1. Ta2S3, (110) film, about 11 Å thick, with Mo for the outermost Ta: v2-sregTM E_vac − E_F 3.66 eV